{"compound": "baddeleyite-type hafnium oxide", "system": "O vacancy complexed with S at the O position (V_O–S_O), charge +1, spin 1/2, on the O site with 3 Hf at a mean 2.08 Å and the O site with 3 Hf at a mean 2.08 Å, about C1 symmetry, nucleus: Hf with 6 O at 2.03 to 2.28 Å and 1 S at 2.50 Å, 5.95 Å from the atom with the most spin", "method": "PBEsol on HSE06 geometries", "remark": "hardly checked against measurements for such a metal; the orbital term is left out, and may be large; the isotropic part lacks core polarization", "isotropic ¹⁷⁷Hf hyperfine coupling a [MHz]": 46.3, "axial ¹⁷⁷Hf hyperfine coupling b (A∥ = a + 2b) [MHz]": 2.56}